DFT results

Ca2 O9 Ta5 (space group P4/mmm, no. 123) by r2SCAN meta-GGA -> average volume per atom 13 Å^3/atom
Fe3 Sc2 Si1 (space group P63/mmc, no. 194) by r2SCAN+DMFT at 600 K with a fixed double counting, paramagnetic -> computed paramagnetic-phase band gap from dynamical mean-field theory 0.0 eV, largest DMFT instantaneous on-site magnetic moment (z component) 1.99 μ_B, long-time μ_loc (DMFT) 1.01 μ_B